First-principles data

DFT-r2SCAN predicts that an In atom (bonded to 6 O at 2.03 to 2.59 Å) in a-In<sub>2</sub>O<sub>3</sub> (quenched, defect-free, sample ID 4) (remark: such values missed their lab check, which had only other elements; a learned potential made the glass) has a C_Q(¹¹⁵In) of -268 MHz and an asymmetry parameter η of the electric field gradient tensor of 0.67.

DFT-HSE06 gives a Mn-for-Si substitution in sinoite (disilicon dinitride oxide) a nearest-neighbor Mn-O distance (charge state -2) of 1.92 Å and a displacement of Mn from the lattice site in charge state -2 of 0.19 Å.

RPBE gives a native Al interstitial in Al<sub>3</sub>Ni<sub>5</sub> (space group Cmmm) (a < b setting) (remark: the same calculation in r2SCAN missed its lab check on diffusion in compounds; its lowest form is Al on Ni's site plus Ni interstitial; a lower path may exist) an activation energy for b-axis migration, measured from the lowest-lying metastable configuration on the path of 0.42 eV, an energy of the saddle point for b-axis diffusion above the unreconstructed defect configuration of 0.89 eV, an activation energy for migration along [001] of 1.34 eV, an activation energy for diffusion along c (formation + migration), stoichiometric crystal at 300 °C of 4.94 eV, a diffusion barrier along [001] with the lowest metastable state along the pathway as the energy zero of 0.42 eV and a saddle-point energy relative to the unreconstructed defect, along c of 0.89 eV.

LAK on r²SCAN geometries gives an In atom (bonded to 5 O at 2.03 to 2.27 Å) in amorphous InGaZnO<sub>4</sub> generated with a cooling rate of 3 K/ps (quenched, defect-free, sample ID 3) (remark: such values missed their lab check, which had only other elements; a learned potential made the glass) a C_Q(¹¹⁵In) of -316 MHz.

transition-state theory on r²SCAN+rVV10 predicts that the reaction Zr(NMe2)4 → C8H23N4Zr* + H* (by C-H scission; Zr(NMe2)4 = tetrakis(dimethylamido)zirconium) at a full inhibitor layer of acetic acid (bound by AcOH → C2H3O2* + ½ H2; 7.4 per nm²), less one molecule per cell, on clean tungsten (110) surface (1.48 nm² surface unit cell, gas-phase pressure of 10 Pa) (remark: not checked against measurements; an unconfirmed saddle; with estimated vibrations) has an Arrhenius activation energy E<sub>a</sub> with the adsorbed state as initial state, T = 250 °C of 1.80 eV, a log10 of the frequency factor for reaction of the adsorbed molecule in s⁻¹ at 250 °C of 8.0, a log10 of the surface reaction rate constant relative to the adsorbed state, k in s⁻¹, T = 250 °C of -9.4 and a log10 of the reactive uptake coefficient at 250 °C of -24.0.

r²SCAN+rVV10 predicts that (Zn, Si) co-doped layered hexagonal GaN with 25% Zn and 25% Si on the cation sites, layers held flat (zero external stress, random alloy modelled by one Ga<sub>24</sub>Zn<sub>12</sub>Si<sub>12</sub>N<sub>48</sub> SQS) has an effective coordination number (ECN) of N of 3.4 and an average bond distance of N to its bonded neighbors of 1.884 Å.

DFT-HSE06 gives a pair made of a H interstitial and an O vacancy in zirconium silicate (ZrSiO<sub>4</sub>) (space group I4<sub>1</sub>/amd) (most favourable atomic arrangement for each defect charge) (remark: the supercell may bias an open shell's anisotropy; not checked against measurements) a formation energy relative to the unstrained crystal at -1.5% hydrostatic volume strain, charge -2, Fermi energy at the valence band edge of 48 meV, a formation energy relative to the unstrained crystal at +1.5% hydrostatic volume strain, charge -2, Fermi energy at the valence band edge of -76 meV, a change in defect formation energy at -2% biaxial strain in the (001) plane for charge state -2, with the Fermi level at the VBM of -102 meV, a change in defect formation energy at +2% biaxial strain in the (001) plane for charge state -2, with the Fermi level at the VBM of -53 meV, a strain-induced shift in formation energy for the lowest-energy defect orientation, uniaxial stress along [100], -1% strain, q = -2, E<sub>F</sub> = E<sub>VBM</sub> of -59 meV and a strain-induced shift in formation energy for the lowest-energy defect orientation, uniaxial stress along [100], +1% strain, q = -2, E<sub>F</sub> = E<sub>VBM</sub> of -39 meV.

B2GP-PLYP-D3(BJ)//ωB97X-D3(BJ) predicts that gaseous SiH2BrI (name: bromoiodosilane) has an ionisation energy (vertical) of 9.86 eV and an adiabatic IE of 9.61 eV.

ωB97X-D3(BJ) predicts that gaseous MoOF⁺ (triplet, cation of: fluorooxomolybdenum) has a ZPVE of 0.130 eV.

rev-vdW-DF2//r²SCAN+rVV10 predicts that the reaction [C4H10N]* + MoO2Cl2 → Cl* + [C4H10N]MoO2Cl* at a full inhibitor layer of butylamine (bound by BuNH2 → C4H10N* + ½ H2; 5.9 per nm²) on clean molybdenum (110) surface (1.54 nm² supercell) (remark: not checked against measurements; other bonds change too) has a ΔE, separated reactants → adsorbed products of -2.08 eV and a reaction energy including product desorption, relative to the separated reactants of 0.28 eV.

DFT-HSE06 predicts that Ti on Ga's site in zinc-blende GaP (space group F-43m) (in its lowest form at each charge) (remark: not checked against measurements) has an Ω<sub>rel</sub> for q = +1 with E<sub>F</sub> at the valence-band maximum of 5.4 Å3, a relaxation volume at charge +1, Fermi level at the bottom of the conduction band of 2.2 Å3, a ∂E^f/∂ε<sub>biax</sub>, (001) plane, tensile ε > 0, q = +1, E<sub>F</sub> = VBM of -34 meV/% and a strain derivative of the defect formation energy under uniaxial tension along [110], charge state +1, Fermi level at the VBM of -16 meV/%.

r²SCAN+rVV10 predicts that AlCl3 on bare θ-TaN(0001) with an Ta outermost layer (molecular adsorption, coverage 1.12 nm⁻²) (remark: the surface is metastable, as it has a lower form; at best metastable, as a reacted form is lower in r2SCAN+rVV10) has an E<sub>def</sub>(surface) of 0.13 eV, an adsorbate strain energy (distortion/interaction analysis) of 0.77 eV, an interaction energy of the deformed adsorbate and surface of -3.83 eV, a non-local van der Waals contribution to the adsorption energy of -0.52 eV, a zero-point vibrational energy difference upon adsorption of 0.01 eV and a maximum harmonic frequency of the adsorbate of 471 cm⁻¹.